[vdW-DF-cx] trigonal GaInAsSb(112̄0) (space group P3m1, No. 156), 6.5 Å thick layer: ionization energy = 4.96 eV